DFT results

| Formula | Space group | System | Method | Remark | Result | measured |
|---|---|---|---|---|---|---|
| AgMnS2 | P6_3/mmc | same cell size and shape as AgNiS2 | v2-sregTM | - | spin polarisation in the vicinity of the Fermi level -83.65 %; max. atomic spin moment ms 1.995 Bohr magnetons | - |
| Li3MoO3H3 | R3 | - | HSE06 | - | mean atomic volume 10.0 A^3/atom | - |
| CsNaMgPb | Ama2 | +1.5% [001] uniaxial strain | PBEsol | doubtful: the average over energy may be far from the value at the Fermi level itself, and can even change the other way | average DOS within approximately ±0.2 eV of the Fermi level 0.400 states/eV per atom | - |
| WVSTe3 | P3m1 | same cell size and shape as WMoSTe3 | SCAN | - | average DOS within approximately ±0.4 eV of the Fermi level 0.232 states/eV per atom; spin polarisation in the vicinity of the Fermi level 6.38 %; max. atomic spin moment ms 1.155 Bohr magnetons | - |
| L12 Ni3Al | - | (001) plane strained biaxially by +2%, remaining dimensions unchanged | PBEsol | - | magnetization M 0.18 Bohr magnetons per atom | unstrained Ni3Al (Pm-3m): saturation moment per atom = 0.0563 μB (magnetization measurement) |
| Cr3GaC2 | P63/mmc | -0.5% uniaxial strain along [11-20] | HSE06 | - | magnetization M 1.01 Bohr magnetons per atom | - |
| PtV2Ge4 | R-3m | same cell size and shape as PtNi2Ge4 | r²SCAN+rVV10 | - | average DOS within approximately ±0.2 eV of the Fermi level 0.536 states/eV per atom; spin polarisation in the vicinity of the Fermi level 79.07 %; max. atomic spin moment ms 1.875 Bohr magnetons | - |
| La2InTe | R-3m | - | SCAN+rVV10 | - | mean atomic volume 34.5 A^3/atom | - |
| Hg2TlAlCl4 | Cm | - | PBEsol | - | average of the 8 shortest interatomic distances from the Tl site 3.238 Å | - |
| LiCdInSe3 | Cm | (010)-plane biaxial strain: +2% | HSEsol | - | electron effective mass m* 0.17 m0 | - |
| Cs2InCl5 | P4/mmm | -1% [100] uniaxial strain | HSE06 | - | length of lattice vector c 5.215 Å; ρ_calc 3.127 g/cm³; average nearest-neighbor distance 2.814 Å; shortest In nearest-neighbour distance 2.487 Å; longest In bond length in the first coordination shell 2.607 Å; average Poisson strain 0.104 % | - |
| LaCdPS | R-3m | - | BEEF-vdW | - | wavenumber of the lowest-lying optical phonon at the Brillouin zone centre (negative if imaginary) 54.34 cm⁻¹ | - |
| Zr4Ta4SiGe3 | Pm | - | PBEsol | - | bulk modulus 168 GPa | - |
| Cd3Ni4Si | P4/mmm | at 9 GPa | GAM | - | average DOS within approximately ±0.2 eV of the Fermi level 0.411 states/eV per atom | - |
| In2Ga3AlAs6 | P1 | - | r²SCAN | - | energy relative to the ordered C222 structure -1.145 meV per atom | - |
| BS | Fmm2 | - | HSEsol | - | computed band gap 2.84 eV | BS (rhombohedral (r-BS), R-3m): optical gap = 3.1 eV (powder, absorption onset at 400 nm, p-type, UV-vis absorption) |